Re₃N [P-6m2, No. 187] by DFT (PBEsol) => calculated electronic band gap 0.00 eV
AlB2-type TiB₂, at 4 GPa by DFT (PBE) => density of electronic states g(E) within roughly 0.2 eV on either side of the Fermi level 0.129 states/eV per atom
TaNbO₄ [Cmmm, No. 65] by CHGNet 0.3.0 (machine-learned potential) (remark: without LO-TO splitting) => highest Γ-point phonon frequency 474 cm⁻¹
La₂Ni₈AlGa [P-6m2, No. 187], +6.75% shear strain between [1-100] and [0001] by PET-OMat-S (machine-learned potential) => strain energy per atom 11.46 meV per atom, shear stress 3.596 GPa
Pb₂MoWO₈ [I-4, No. 82] by DFT (PBE) => hole effective mass (harmonic mean over directions) 1.504 m₀
Al₄Te₂SeS [P3m1, No. 156] by GLLB-SC => hole effective mass (harmonic mean over directions) 0.382 m₀
CuBeN [P21/c] by vdW-DF2 => electron effective mass 0.54 m₀
SbNbSe₄ [P-6m2, No. 187] by DFT (PBE) => calculated electronic band gap 0.00 eV